BaP₄Te₂ [Pnma, #62] by r²SCAN+rVV10 -> vibrational free energy (50 K) 38 meV/atom, vibrational free energy (100 K) 33 meV/atom, vibrational free energy (200 K) 12 meV/atom, vibrational free energy (298 K) -18 meV/atom, vibrational free energy (600 K) -153 meV/atom, vibrational free energy (1000 K) -389 meV/atom
AlH₈N₄Rb [P4/n, #85] by r²SCAN+rVV10 -> vibrational free energy (50 K) 206 meV/atom, vibrational free energy (100 K) 204 meV/atom, vibrational free energy (200 K) 197 meV/atom, vibrational free energy (298 K) 184 meV/atom, vibrational free energy (600 K) 122 meV/atom, vibrational free energy (1000 K) 0.0 meV/atom
sulvanite-type copper niobium selenide by r2SCAN -> vibrational free energy (50 K) 29 meV/atom, vibrational free energy (100 K) 24 meV/atom, vibrational free energy (200 K) 3 meV/atom, vibrational free energy (298 K) -29 meV/atom, vibrational free energy (600 K) -170 meV/atom, vibrational free energy (1000 K) -416 meV/atom
Ca₂P₂Zn [Cmc2₁, #36] by r2SCAN -> vibrational free energy (50 K) 36 meV/atom, vibrational free energy (100 K) 34 meV/atom, vibrational free energy (200 K) 18 meV/atom, vibrational free energy (298 K) -7 meV/atom, vibrational free energy (600 K) -128 meV/atom, vibrational free energy (1000 K) -348 meV/atom
AuBa₂Se [Pmmn, #59] by r²SCAN+rVV10 -> vibrational free energy (50 K) 13 meV/atom, vibrational free energy (100 K) 3 meV/atom, vibrational free energy (200 K) -33 meV/atom, vibrational free energy (298 K) -80 meV/atom, vibrational free energy (600 K) -270 meV/atom, vibrational free energy (1000 K) -582 meV/atom
3R-gallium(II) selenide by r²SCAN+rVV10 -> vibrational free energy (50 K) 30 meV/atom, vibrational free energy (100 K) 25 meV/atom, vibrational free energy (200 K) 5 meV/atom, vibrational free energy (298 K) -26 meV/atom, vibrational free energy (600 K) -165 meV/atom, vibrational free energy (1000 K) -409 meV/atom
AlH₆LiMg [P321, #150] by r2SCAN -> vibrational free energy (50 K) 152 meV/atom, vibrational free energy (100 K) 151 meV/atom, vibrational free energy (200 K) 148 meV/atom, vibrational free energy (298 K) 141 meV/atom, vibrational free energy (600 K) 96 meV/atom, vibrational free energy (1000 K) -4 meV/atom
AuKSe₂ [P4/mbm, #127] by r²SCAN+rVV10 -> vibrational free energy (50 K) 22 meV/atom, vibrational free energy (100 K) 16 meV/atom, vibrational free energy (200 K) -10 meV/atom, vibrational free energy (298 K) -47 meV/atom, vibrational free energy (600 K) -206 meV/atom, vibrational free energy (1000 K) -477 meV/atom
xenotime erbium orthophosphate by r2SCAN -> vibrational free energy (50 K) 90 meV/atom, vibrational free energy (100 K) 89 meV/atom, vibrational free energy (200 K) 81 meV/atom, vibrational free energy (298 K) 67 meV/atom, vibrational free energy (600 K) -6 meV/atom, vibrational free energy (1000 K) -155 meV/atom
Cs2PdI6 [Fm-3m] by r²SCAN+rVV10 -> vibrational free energy (50 K) 12 meV/atom, vibrational free energy (100 K) 0.0 meV/atom, vibrational free energy (200 K) -38 meV/atom, vibrational free energy (298 K) -88 meV/atom, vibrational free energy (600 K) -286 meV/atom, vibrational free energy (1000 K) -609 meV/atom
C10H10Cl4MnN2 [C2/c] by r²SCAN+rVV10 -> vibrational free energy (50 K) 192 meV/atom, vibrational free energy (100 K) 190 meV/atom, vibrational free energy (200 K) 183 meV/atom, vibrational free energy (298 K) 171 meV/atom, vibrational free energy (600 K) 114 meV/atom, vibrational free energy (1000 K) 0.0 meV/atom
H₄NaO₈PS [P2₁, #4] by r²SCAN+rVV10 -> vibrational free energy (50 K) 147 meV/atom, vibrational free energy (100 K) 145 meV/atom, vibrational free energy (200 K) 137 meV/atom, vibrational free energy (298 K) 124 meV/atom, vibrational free energy (600 K) 59 meV/atom, vibrational free energy (1000 K) -72 meV/atom
In₃NO₃ [R3̄m, #166] by r2SCAN -> vibrational free energy (50 K) 60 meV/atom, vibrational free energy (100 K) 58 meV/atom, vibrational free energy (200 K) 47 meV/atom, vibrational free energy (298 K) 29 meV/atom, vibrational free energy (600 K) -65 meV/atom, vibrational free energy (1000 K) -245 meV/atom
ScAsO3 [C2/c] by r2SCAN -> vibrational free energy (50 K) 66 meV/atom, vibrational free energy (100 K) 65 meV/atom, vibrational free energy (200 K) 56 meV/atom, vibrational free energy (298 K) 40 meV/atom, vibrational free energy (600 K) -46 meV/atom, vibrational free energy (1000 K) -214 meV/atom
NbPV [Pnma, #62] by r2SCAN -> vibrational free energy (50 K) 48 meV/atom, vibrational free energy (100 K) 47 meV/atom, vibrational free energy (200 K) 36 meV/atom, vibrational free energy (298 K) 16 meV/atom, vibrational free energy (600 K) -85 meV/atom, vibrational free energy (1000 K) -276 meV/atom
breyite (calcium metasilicate) by r2SCAN -> vibrational free energy (50 K) 85 meV/atom, vibrational free energy (100 K) 84 meV/atom, vibrational free energy (200 K) 77 meV/atom, vibrational free energy (298 K) 63 meV/atom, vibrational free energy (600 K) -11 meV/atom, vibrational free energy (1000 K) -163 meV/atom
DyRbS₂ [R3̄m, #166] by r²SCAN+rVV10 -> vibrational free energy (50 K) 29 meV/atom, vibrational free energy (100 K) 24 meV/atom, vibrational free energy (200 K) 3 meV/atom, vibrational free energy (298 K) -29 meV/atom, vibrational free energy (600 K) -169 meV/atom, vibrational free energy (1000 K) -416 meV/atom
BCuF₅ [C2/c, #15] by r2SCAN -> vibrational free energy (50 K) 75 meV/atom, vibrational free energy (100 K) 72 meV/atom, vibrational free energy (200 K) 60 meV/atom, vibrational free energy (298 K) 40 meV/atom, vibrational free energy (600 K) -54 meV/atom, vibrational free energy (1000 K) -233 meV/atom
BaO₃Sr₂ [Immm, #71] by r2SCAN -> vibrational free energy (50 K) 36 meV/atom, vibrational free energy (100 K) 33 meV/atom, vibrational free energy (200 K) 17 meV/atom, vibrational free energy (298 K) -10 meV/atom, vibrational free energy (600 K) -134 meV/atom, vibrational free energy (1000 K) -358 meV/atom
CoMnO₄ [Pmc2₁, #26] by r²SCAN+U+rVV10 -> vibrational free energy (50 K) 83 meV/atom, vibrational free energy (100 K) 82 meV/atom, vibrational free energy (200 K) 77 meV/atom, vibrational free energy (298 K) 67 meV/atom, vibrational free energy (600 K) 1 meV/atom, vibrational free energy (1000 K) -139 meV/atom
C₁₆H₂₄Mn₂N₂O₁₀ [P1̄, #2] by r²SCAN+rVV10 -> vibrational free energy (50 K) 208 meV/atom, vibrational free energy (100 K) 207 meV/atom, vibrational free energy (200 K) 201 meV/atom, vibrational free energy (298 K) 191 meV/atom, vibrational free energy (600 K) 141 meV/atom, vibrational free energy (1000 K) 38 meV/atom
CuS₂Tb [P2₁/c, #14] by r2SCAN -> vibrational free energy (50 K) 33 meV/atom, vibrational free energy (100 K) 29 meV/atom, vibrational free energy (200 K) 10 meV/atom, vibrational free energy (298 K) -19 meV/atom, vibrational free energy (600 K) -151 meV/atom, vibrational free energy (1000 K) -386 meV/atom
NaS₂Sc [R3̄m, #166] by r2SCAN -> vibrational free energy (50 K) 39 meV/atom, vibrational free energy (100 K) 37 meV/atom, vibrational free energy (200 K) 23 meV/atom, vibrational free energy (298 K) 0.0 meV/atom, vibrational free energy (600 K) -115 meV/atom, vibrational free energy (1000 K) -325 meV/atom
Cu₆S₈WZr [F4̄3m, #216] by r2SCAN -> vibrational free energy (50 K) 38 meV/atom, vibrational free energy (100 K) 34 meV/atom, vibrational free energy (200 K) 16 meV/atom, vibrational free energy (298 K) -11 meV/atom, vibrational free energy (600 K) -137 meV/atom, vibrational free energy (1000 K) -362 meV/atom
CdCsErTe₃ [Cmcm, #63] by r²SCAN+rVV10 -> vibrational free energy (50 K) 15 meV/atom, vibrational free energy (100 K) 5 meV/atom, vibrational free energy (200 K) -28 meV/atom, vibrational free energy (298 K) -74 meV/atom, vibrational free energy (600 K) -258 meV/atom, vibrational free energy (1000 K) -562 meV/atom
MgNi₂O₃ [Immm, #71] by r²SCAN+U -> vibrational free energy (50 K) 65 meV/atom, vibrational free energy (100 K) 65 meV/atom, vibrational free energy (200 K) 58 meV/atom, vibrational free energy (298 K) 45 meV/atom, vibrational free energy (600 K) -33 meV/atom, vibrational free energy (1000 K) -193 meV/atom
O₁₆Sr₂Ti₇ [R3̄, #148] by r2SCAN -> vibrational free energy (50 K) 70 meV/atom, vibrational free energy (100 K) 69 meV/atom, vibrational free energy (200 K) 62 meV/atom, vibrational free energy (298 K) 48 meV/atom, vibrational free energy (600 K) -30 meV/atom, vibrational free energy (1000 K) -189 meV/atom
CdTe₂Zn [I4̄2d, #122] by r²SCAN+rVV10 -> vibrational free energy (50 K) 20 meV/atom, vibrational free energy (100 K) 12 meV/atom, vibrational free energy (200 K) -16 meV/atom, vibrational free energy (298 K) -57 meV/atom, vibrational free energy (600 K) -224 meV/atom, vibrational free energy (1000 K) -507 meV/atom
AgBiCaSr [F4̄3m, #216] by r²SCAN+rVV10 -> vibrational free energy (50 K) 15 meV/atom, vibrational free energy (100 K) 5 meV/atom, vibrational free energy (200 K) -28 meV/atom, vibrational free energy (298 K) -74 meV/atom, vibrational free energy (600 K) -258 meV/atom, vibrational free energy (1000 K) -562 meV/atom
GaMnNd₃S₇ [P6₃, #173] by r2SCAN -> vibrational free energy (50 K) 35 meV/atom, vibrational free energy (100 K) 31 meV/atom, vibrational free energy (200 K) 14 meV/atom, vibrational free energy (298 K) -14 meV/atom, vibrational free energy (600 K) -141 meV/atom, vibrational free energy (1000 K) -369 meV/atom
stannous sulfate (SnSO₄) [Pnma, #62] by r²SCAN+rVV10 -> vibrational free energy (50 K) 84 meV/atom, vibrational free energy (100 K) 81 meV/atom, vibrational free energy (200 K) 68 meV/atom, vibrational free energy (298 K) 49 meV/atom, vibrational free energy (600 K) -44 meV/atom, vibrational free energy (1000 K) -218 meV/atom
C49 HfSi2 [Cmcm] by r2SCAN -> vibrational free energy (50 K) 46 meV/atom, vibrational free energy (100 K) 44 meV/atom, vibrational free energy (200 K) 32 meV/atom, vibrational free energy (298 K) 10 meV/atom, vibrational free energy (600 K) -95 meV/atom, vibrational free energy (1000 K) -294 meV/atom